Computed values

| Compound | Method | Result |
|---|---|---|
| gas-phase reaction SnH3(iBu) → SnH4 + Me2C=CH2 | PBE0-D3(BJ) | imaginary frequency of the transition state (absolute value) 999 cm^-1; d(C-H) of the breaking bond in the transition state 1.843 angstrom; d(Sn-C) of the breaking bond in the transition state 2.399 angstrom; d(Sn-H) of the forming bond in the transition state 1.929 angstrom |
| gas-phase reaction TaF4(NiPr2) → TaF4(NHiPr) + propene | PBE0-D3(BJ) | imaginary frequency of the transition state (absolute value) 814 cm^-1; d(C-H) of the breaking bond in the transition state 1.188 angstrom; d(N-C) of the breaking bond in the transition state 2.646 angstrom; d(N-H) of the forming bond in the transition state 1.774 angstrom |
| the gas-phase reaction Bi(OMe)3 + H2O → Bi(OH)(OMe)2 + MeOH | PBE0-D3(BJ) | imaginary frequency of the transition state (absolute value) 520 cm^-1; d(O-H) of the breaking bond in the transition state 1.313 angstrom; d(Bi-O) of the breaking bond in the transition state 2.295 angstrom; d(O-H) of the forming bond in the transition state 1.118 angstrom; d(Bi-O) of the forming bond in the transition state 2.303 angstrom |
| gas-phase reaction SiH2Br2 → SiHBr + HBr | ωB97M-V | imaginary frequency of the transition state (magnitude) 718 cm^-1; Si–Br distance in the transition state, breaking bond 2.721 angstrom; Si–H distance in the transition state, breaking bond 1.71 angstrom; Br–H distance in the transition state, forming bond 1.629 angstrom |
| gas-phase reaction SiH3(GeH3) → SiH2 + GeH4 | ωB97M-V | imaginary frequency of the transition state (absolute value) 400 cm^-1; d(Si-H) of the breaking bond in the transition state 1.659 angstrom; d(Si-Ge) of the breaking bond in the transition state 2.496 angstrom; d(Ge-H) of the forming bond in the transition state 1.784 angstrom |
| the gas-phase reaction Al(CH3CH(CH2)CH3)2(EtCp) → AlH(CH3CH(CH2)CH3)(EtCp) + CH3C(CH2)CH3 | PBE0-D3(BJ) | imaginary frequency of the transition state (magnitude) 585 cm^-1; C–H distance in the transition state, breaking bond 1.756 angstrom; Al–C distance in the transition state, breaking bond 2.129 angstrom; Al–H distance in the transition state, forming bond 1.67 angstrom |
| gas-phase reaction Sc(OEt)3 + H2O → Sc(OH)(OEt)2 + EtOH | PBE0-D3(BJ) | imaginary frequency of the transition state (absolute value) 888 cm^-1; d(O-H) of the breaking bond in the transition state 1.202 angstrom; d(Sc-O) of the breaking bond in the transition state 2.081 angstrom; d(O-H) of the forming bond in the transition state 1.226 angstrom; d(Sc-O) of the forming bond in the transition state 2.116 angstrom |
| the gas-phase reaction SiI4 + HF → SiFI3 + HI | PBE0-D3(BJ) | imaginary frequency of the transition state (absolute value) 208 cm^-1; d(F-H) of the breaking bond in the transition state 1.039 angstrom; d(Si-I) of the breaking bond in the transition state 2.860 angstrom; d(I-H) of the forming bond in the transition state 2.017 angstrom; d(Si-F) of the forming bond in the transition state 1.920 angstrom |